{"compound": "Mg4Ge2SnSiN8", "space_group": "P1", "system": "+2.25% shear strain between [001] and [100]", "method": "PET-MAD-S 1.6 (machine-learned potential)", "energy relative to the unstrained cell [meV/atom]": 1.739, "shear stress [GPa]": 2.087}
{"compound": "SiGe3N4O2", "space_group": "P1, triclinic", "system": "uniaxial ε_[010] = +1.6%, ε_⊥ = 0", "method": "DFT (PBE)", "energy relative to the unstrained cell [meV/atom]": 1.846, "uniaxial stress, positive in tension [GPa]": 2.996}
{"compound": "CsRbZrF6", "space_group": "P-3m1, trigonal", "system": "+0.75% [1-100] uniaxial strain", "method": "r2SCAN meta-GGA", "energy relative to the unstrained cell [meV/atom]": 0.020, "uniaxial stress, positive in tension [GPa]": 0.251}
{"compound": "R-diniobium pentoxide", "system": "(001) in-plane biaxial strain of +2%", "method": "DFT (PBE)", "remark": "doubtful", "energy relative to the unstrained cell [meV/atom]": 12.89}
{"compound": "dolomite-type SrB2SnO6", "system": "(0001) in-plane biaxial strain of +3%", "method": "PET-MAD-S 1.6 (machine-learned potential)", "energy relative to the unstrained cell [meV/atom]": 15.15, "mean in-plane stress, positive in tension [GPa]": 6.861}
{"compound": "HfWO5", "space_group": "Pm, monoclinic", "system": "+4.5% biaxial strain in (100), no Poisson relaxation", "method": "MACE-MPA-0 (machine-learned potential)", "remark": "doubtful", "energy relative to the unstrained cell [meV/atom]": 76.20, "mean in-plane stress, positive in tension [GPa]": 16.85}
{"compound": "ordered Sn0.125Ge0.125Si0.75", "space_group": "R3m, rhombohedral", "system": "(0001) in-plane biaxial strain of +3.6%", "method": "r2SCAN meta-GGA", "energy relative to the unstrained cell [meV/atom]": 32.42, "mean in-plane stress, positive in tension [GPa]": 6.204}
{"compound": "CeZr", "space_group": "R-3m, rhombohedral", "system": "+1.5% biaxial strain in (0001), no Poisson relaxation", "method": "SevenNet-0 (machine-learned potential)", "energy relative to the unstrained cell [meV/atom]": 3.081, "mean in-plane stress, positive in tension [GPa]": 1.306}
{"compound": "Hf4N3", "space_group": "I4/mmm", "system": "-0.5% biaxial strain in the (001) plane", "method": "SevenNet-l3i5 (machine-learned potential)", "energy relative to the unstrained cell [meV/atom]": 0.871, "mean in-plane stress, positive in tension [GPa]": -2.098}
{"compound": "Ga6Al2TeSe7", "space_group": "P3m1, trigonal", "system": "(10-10) in-plane biaxial strain of -0.5%", "method": "SevenNet-l3i5+D3(BJ) (machine-learned potential)", "energy relative to the unstrained cell [meV/atom]": 0.204, "mean in-plane stress, positive in tension [GPa]": -0.267}
{"compound": "SiO2 (silicon(IV) oxide)", "space_group": "Pna21, orthorhombic", "system": "(001) in-plane biaxial strain of -1.5%", "method": "non-SCC DFTB (tight binding)", "energy relative to the unstrained cell [meV/atom]": 1.057, "mean in-plane stress, positive in tension [GPa]": -0.816}
{"compound": "CrCdSTe", "space_group": "P3m1, trigonal", "system": "-0.5% [1-100] uniaxial strain", "method": "PET-OMat-S (machine-learned potential)", "energy relative to the unstrained cell [meV/atom]": 0.104, "uniaxial stress, positive in tension [GPa]": -0.276}